Q: What does transition-state theory on rev-vdW-DF2//r2SCAN+rVV10 give for the reaction O-H* + SiH3Me → O-SiH2Me* + H2 (first ligand exchange) on α-cristobalite SiO2(101) with a single-silanol density of 4.9 nm⁻² (calculated in a cell of 1.63 square nanometers) (remark: r2SCAN+rVV10 missed its lab check on barriers)?
A: The log10 of the rate of crossing the barrier in s⁻¹ (from the gas at 1 Torr, per free site, 100 °C) is -15.6, the log10 of the rate of crossing the barrier in s⁻¹ (from the gas at 1 Torr, per free site, 200 °C) is -12.0, the log10 of the rate of crossing the barrier in s⁻¹ (from the gas at 1 Torr, per free site, 300 °C) is -9.6, the log10 of the rate of crossing the barrier in s⁻¹ (from the gas at 1 Torr, per free site, 400 °C) is -8.0, the log10 of the rate constant of crossing the barrier in s⁻¹ (from the adsorbed state, 100 °C) is -9.2 and the log10 of the rate constant of crossing the barrier in s⁻¹ (from the adsorbed state, 200 °C) is -4.9.

Q: What does transition-state theory on HSE06-D3(BJ)//r2SCAN+rVV10 with a ωB97M-V cluster correction give for the etch step (*Ge)SiI3 + HCl(g) → *GeH + SiI3Cl(g) (HCl breaking the last Si-Ge back bond) on (111) surface of germanium with every outermost atom terminated by a single hydrogen atom (computational cell spanning 1.25 nm² in the surface plane) (remark: r2SCAN+rVV10 missed its lab check on barriers)?
A: The log10 of the rate of crossing the barrier in s⁻¹ (from the gas at 1 Torr, per free site, 25 °C) is -32.7, the log10 of the rate of crossing the barrier in s⁻¹ (from the gas at 1 Torr, per free site, 250 °C) is -17.3, the log10 of the rate of crossing the barrier in s⁻¹ (from the gas at 1 Torr, per free site, 600 °C) is -9.0, the log10 of the rate constant of crossing the barrier in s⁻¹ (from the adsorbed state, 25 °C) is -27.1 and the log10 of the rate constant of crossing the barrier in s⁻¹ (from the adsorbed state, 250 °C) is -10.4.

Q: What does transition-state theory on r2SCAN+rVV10 give for the etch step SF6(g) → F (on 3 Co) + SF5 (on 2 Co), where the SF5 is held only through its F, with no bond from its S to the surface (SF6 breaking its S-F bond) on Co (0001) surface, no adsorbates (simulation cell with a 0.84 nm² cross-section parallel to the surface) (remark: not checked against measurements; a lower path may exist)?
A: The log10 of the rate of crossing the barrier in s⁻¹ (from the gas at 1 Torr, per free site, 25 °C) is 2.5, the log10 of the rate of crossing the barrier in s⁻¹ (from the gas at 1 Torr, per free site, 250 °C) is 3.1, the log10 of the rate of crossing the barrier in s⁻¹ (from the gas at 1 Torr, per free site, 600 °C) is 3.7, the log10 of the rate constant of crossing the barrier in s⁻¹ (from the adsorbed state, 25 °C) is 8.6, the log10 of the rate constant of crossing the barrier in s⁻¹ (from the adsorbed state, 250 °C) is 10.8 and the log10 of the rate constant of crossing the barrier in s⁻¹ (from the adsorbed state, 600 °C) is 12.0.

Q: What does transition-state theory on r2SCAN+rVV10 give for the reaction N2H4(g) → NH2* + NH2* (dissociative adsorption; NH2 goes to the Ga atom and NH2 to the N atom) at two top atoms that face each other across a trough (bare Ga and bare N) on clean GaN(10-10) (1.32 nm² cell) (remark: this method missed its lab check on barriers)?
A: The log10 of the rate of crossing the barrier in s⁻¹ (from the gas at 1 Torr, per free site, 700 °C) is 0.7, the log10 of the rate of crossing the barrier in s⁻¹ (from the gas at 1 Torr, per free site, 900 °C) is 1.0, the log10 of the rate of crossing the barrier in s⁻¹ (from the gas at 1 Torr, per free site, 1100 °C) is 1.3, the log10 of the rate constant of crossing the barrier in s⁻¹ (from the adsorbed state, 700 °C) is 2.1, the log10 of the rate constant of crossing the barrier in s⁻¹ (from the adsorbed state, 900 °C) is 4.3 and the log10 of the rate constant of crossing the barrier in s⁻¹ (from the adsorbed state, 1100 °C) is 5.8.

Task: estimate the transition-state theory on rev-vdW-DF2//r2SCAN+rVV10 result for the etch step (*Si)2SiF2 + Br2(g) → (*Si)SiBrF2 + *SiBr (Br2 breaking the Si-Si back bond; once the site has reacted with 1 F2) on Si(100)-(2×1), with one F on each dimer atom (1.18 nm² cell) (remark: r2SCAN+rVV10 missed its lab check on barriers; a lower path may exist).
Answer: log10 of the rate of crossing the barrier in s⁻¹ (from the gas at 1 Torr, per free site, 25 °C) -3.7, log10 of the rate of crossing the barrier in s⁻¹ (from the gas at 1 Torr, per free site, 250 °C) -1.3, log10 of the rate of crossing the barrier in s⁻¹ (from the gas at 1 Torr, per free site, 600 °C) 0.1, log10 of the rate constant of crossing the barrier in s⁻¹ (from the adsorbed state, 25 °C) 3.3, log10 of the rate constant of crossing the barrier in s⁻¹ (from the adsorbed state, 250 °C) 7.0 and log10 of the rate constant of crossing the barrier in s⁻¹ (from the adsorbed state, 600 °C) 9.0

Q: What does transition-state theory on HSE06-D3(BJ)//r2SCAN+rVV10 give for the reaction CH3(g) + H* → CH4(g) (abstraction by a radical) at a surface Ge atom next to Si on H-covered Si(001)-2×1 (2.36 nm² cell) (remark: r2SCAN+rVV10 missed its lab check on barriers)?
A: The log10 of the rate of crossing the barrier in s⁻¹ (from the gas at 1 Torr, per free site, 400 °C) is 4.7, the log10 of the rate of crossing the barrier in s⁻¹ (from the gas at 1 Torr, per free site, 600 °C) is 4.7, the log10 of the rate of crossing the barrier in s⁻¹ (from the gas at 1 Torr, per free site, 800 °C) is 4.7 and the log10 of the rate of crossing the barrier in s⁻¹ (from the gas at 1 Torr, per free site, 1000 °C) is 4.8.

Q: What does transition-state theory on ωB97M-V//r2SCAN+rVV10 with a CCSD(T) cluster correction give for the reaction SiHCl3(g) + H* → SiHCl2* + HCl(g) (exchange with a surface group; the molecule's Si atom gives one of its own H atoms to the leaving group, and takes the surface's) at a surface Sn atom next to Ge on Ge(001) surface with a 2×1 surface unit cell and H termination (cell cross-section 2.56 nm² parallel to the surface) (remark: not checked against measurements)?
A: The log10 of the rate of crossing the barrier in s⁻¹ (from the gas at 1 Torr, per free site, 300 °C) is -12.0, the log10 of the rate of crossing the barrier in s⁻¹ (from the gas at 1 Torr, per free site, 400 °C) is -9.8, the log10 of the rate of crossing the barrier in s⁻¹ (from the gas at 1 Torr, per free site, 500 °C) is -8.2, the log10 of the rate constant of crossing the barrier in s⁻¹ (from an intermediate, 300 °C) is -4.0, the log10 of the rate constant of crossing the barrier in s⁻¹ (from an intermediate, 400 °C) is -1.5 and the log10 of the rate constant of crossing the barrier in s⁻¹ (from an intermediate, 500 °C) is 0.4.

Task: estimate the transition-state theory on r2SCAN+rVV10 result for the ligand transfer F* + GeCl4 → Cl* + GeFCl3, which hands Cl to a top Al atom (originally bonded to 2 O and 2 F) on fluorinated α-Al2O3(0001) with 10.2 F/nm² (simulation cell with a 1.37 nm² cross-section parallel to the surface) (remark: this method missed its lab check on barriers; the products lie above the transition state; the starting site has a lower form).
Answer: log10 of the rate of crossing the barrier in s⁻¹ (from the gas at 1 Torr, per free site, 150 °C) 0.4, log10 of the rate of crossing the barrier in s⁻¹ (from the gas at 1 Torr, per free site, 250 °C) 0.5, log10 of the rate of crossing the barrier in s⁻¹ (from the gas at 1 Torr, per free site, 350 °C) 0.5, log10 of the rate constant of crossing the barrier in s⁻¹ (from the adsorbed state, 150 °C) 7.1, log10 of the rate constant of crossing the barrier in s⁻¹ (from the adsorbed state, 250 °C) 8.0 and log10 of the rate constant of crossing the barrier in s⁻¹ (from the adsorbed state, 350 °C) 8.7

Q: What does transition-state theory on rev-vdW-DF2//r2SCAN+rVV10 give for the etch step (*N)Si(OH)3 + H2O(g) → *NH + Si(OH)4(g) (H2O breaking the last Si-N back bond; once the site has reacted with 2 H2O; the site also has a dative bond to *NH2) on β-Si3N4(10-10) with a mixed termination of 4.5 NH2 nm⁻² and 4.5 NH nm⁻² (computational cell spanning 1.32 nm² in the surface plane) (remark: r2SCAN+rVV10 missed its lab check on barriers; a barrierless path may exist; a higher saddle may lie on the way; a lower path may exist)?
A: The log10 of the rate of crossing the barrier in s⁻¹ (from the gas at 1 Torr, per free site, 250 °C) is -2.2, the log10 of the rate of crossing the barrier in s⁻¹ (from the gas at 1 Torr, per free site, 600 °C) is -0.4, the log10 of the rate constant of crossing the barrier in s⁻¹ (from the adsorbed state, 25 °C) is -5.9, the log10 of the rate constant of crossing the barrier in s⁻¹ (from the adsorbed state, 250 °C) is 1.9 and the log10 of the rate constant of crossing the barrier in s⁻¹ (from the adsorbed state, 600 °C) is 6.0.

Task: estimate the transition-state theory on ωB97M-V//r2SCAN+rVV10 result for the reaction MeOH → OMe* + H* (dissociative adsorption) on clean (110) surface of InAs (cell cross-section 1.57 nm² parallel to the surface) (remark: r2SCAN+rVV10 missed its lab check on barriers).
Answer: log10 of the rate of crossing the barrier in s⁻¹ (from the gas at 1 Torr, per free site, 200 °C) -5.9, log10 of the rate of crossing the barrier in s⁻¹ (from the gas at 1 Torr, per free site, 300 °C) -4.5, log10 of the rate of crossing the barrier in s⁻¹ (from the gas at 1 Torr, per free site, 400 °C) -3.5, log10 of the rate constant of crossing the barrier in s⁻¹ (from the adsorbed state, 100 °C) -8.8, log10 of the rate constant of crossing the barrier in s⁻¹ (from the adsorbed state, 200 °C) -4.4 and log10 of the rate constant of crossing the barrier in s⁻¹ (from the adsorbed state, 300 °C) -1.4

Task: estimate the transition-state theory on HSE06-D3(BJ)//r2SCAN+rVV10 result for the reaction O-H* + Si2Cl6 → O-Si(SiCl3)Cl2* + HCl (first ligand exchange; SiCl3 = trichlorosilyl) on GaAs(110) surface terminated by one OH per top-layer Ga and one H per top-layer As (cell cross-section 1.35 nm² parallel to the surface) (remark: r2SCAN+rVV10 missed its lab check on barriers; a lower path may exist).
Answer: log10 of the rate of crossing the barrier in s⁻¹ (from the gas at 1 Torr, per free site, 200 °C) 4.2, log10 of the rate of crossing the barrier in s⁻¹ (from the gas at 1 Torr, per free site, 300 °C) 3.3 and log10 of the rate of crossing the barrier in s⁻¹ (from the gas at 1 Torr, per free site, 400 °C) 2.7

Q: What does transition-state theory on HSE06-D3(BJ)//r2SCAN+rVV10 with a ωB97M-V cluster correction give for the reaction NH2(g) + H* → NH3(g) (abstraction by a radical) at a surface C atom on H-terminated 4H-SiC(000-1) (calculated in a cell of 0.98 square nanometers) (remark: r2SCAN+rVV10 missed its lab check on barriers)?
A: The log10 of the rate of crossing the barrier in s⁻¹ (from the gas at 1 Torr, per free site, 1100 °C) is 3.8, the log10 of the rate of crossing the barrier in s⁻¹ (from the gas at 1 Torr, per free site, 1350 °C) is 4.0 and the log10 of the rate of crossing the barrier in s⁻¹ (from the gas at 1 Torr, per free site, 1600 °C) is 4.2.

Task: estimate the transition-state theory on r2SCAN+rVV10 result for the etch step *NH + HF(g) → F (on 1 Ti) + *NH-H (HF splitting its H-F bond) on TiN(111), with a full layer of NH in the places of the next N (simulation cell with a 0.93 nm² cross-section parallel to the surface) (remark: not checked against measurements; a lower path may exist; a surface atom is also pulled from its site).
Answer: log10 of the rate of crossing the barrier in s⁻¹ (from the gas at 1 Torr, per free site, 25 °C) -3.5, log10 of the rate of crossing the barrier in s⁻¹ (from the gas at 1 Torr, per free site, 250 °C) -0.9, log10 of the rate of crossing the barrier in s⁻¹ (from the gas at 1 Torr, per free site, 600 °C) 0.5, log10 of the rate constant of crossing the barrier in s⁻¹ (from the adsorbed state, 25 °C) -1.4, log10 of the rate constant of crossing the barrier in s⁻¹ (from the adsorbed state, 250 °C) 4.4 and log10 of the rate constant of crossing the barrier in s⁻¹ (from the adsorbed state, 600 °C) 7.5

Q: What does transition-state theory on HSE06-D3(BJ)//r2SCAN+rVV10 give for the reaction O-Zr(NMe2)3* + H2O → O-Zr(NMe2)2(OH)* + HNMe2 (co-reactant's ligand exchange; following O-H* + Zr(NMe2)4 → O-Zr(NMe2)3* + HNMe2; the grafted Zr is bonded to two O and one OH of the surface) on OH-terminated amorphous Ta2O5 (4.7 OH/nm²) (cell cross-section 1.27 nm² parallel to the surface) (remark: r2SCAN+rVV10 missed its lab check on barriers; a higher saddle may lie on the way; one patch of a glass that a learned potential made; the reference surface relaxed to a lower form; the starting fragment isn't quite the equation's)?
A: The log10 of the rate of crossing the barrier in s⁻¹ (from the gas at 1 Torr, per free site, 100 °C) is 0.3, the log10 of the rate of crossing the barrier in s⁻¹ (from the gas at 1 Torr, per free site, 200 °C) is 0.7, the log10 of the rate of crossing the barrier in s⁻¹ (from the gas at 1 Torr, per free site, 300 °C) is 1.0, the log10 of the rate of crossing the barrier in s⁻¹ (from the gas at 1 Torr, per free site, 400 °C) is 1.2, the log10 of the rate constant of crossing the barrier in s⁻¹ (from the adsorbed state, 100 °C) is 0.7 and the log10 of the rate constant of crossing the barrier in s⁻¹ (from the adsorbed state, 200 °C) is 3.2.

Q: What does transition-state theory on RPBE//r2SCAN+rVV10 give for the reaction SiCl4 → SiCl3* + Cl* (dissociative adsorption) on uncovered Cu(111) surface (cell cross-section 0.88 nm² parallel to the surface) (remark: r2SCAN+rVV10 missed its lab check on barriers)?
A: The log10 of the rate of crossing the barrier in s⁻¹ (from the gas at 1 Torr, per free site, 100 °C) is -21.6, the log10 of the rate of crossing the barrier in s⁻¹ (from the gas at 1 Torr, per free site, 200 °C) is -16.5, the log10 of the rate of crossing the barrier in s⁻¹ (from the gas at 1 Torr, per free site, 300 °C) is -13.2 and the log10 of the rate of crossing the barrier in s⁻¹ (from the gas at 1 Torr, per free site, 400 °C) is -10.8.

Task: estimate the transition-state theory on rev-vdW-DF2//r2SCAN+rVV10 result for the reaction SbH3(g) → SbH2* + H* (dissociative adsorption; SbH2 goes to the Ga atom and H to the Sb atom) at two bonded surface atoms (bare Ga and bare Sb) on clean GaSb(110) (1.58 nm² cell) (remark: r2SCAN+rVV10 missed its lab check on barriers).
Answer: log10 of the rate of crossing the barrier in s⁻¹ (from the gas at 1 Torr, per free site, 400 °C) 0.4, log10 of the rate of crossing the barrier in s⁻¹ (from the gas at 1 Torr, per free site, 550 °C) 0.9, log10 of the rate of crossing the barrier in s⁻¹ (from the gas at 1 Torr, per free site, 700 °C) 1.2, log10 of the rate constant of crossing the barrier in s⁻¹ (from the adsorbed state, 400 °C) 7.7, log10 of the rate constant of crossing the barrier in s⁻¹ (from the adsorbed state, 550 °C) 8.6 and log10 of the rate constant of crossing the barrier in s⁻¹ (from the adsorbed state, 700 °C) 9.3